Calculated properties

Formula	Symmetry	Method	Result
VBO₄	No. 14	DFT (r2SCAN)	bulk modulus 6 GPa
Hf₃O	No. 167	DFT (r2SCAN)	magnetic moment 0.0 μB/atom
Sr2TeF2	I4/mmm	DFT (r2SCAN)	volume 23 Å³/atom
BaTe	No. 166	r²SCAN+rVV10	energy above competing phases 38 meV/atom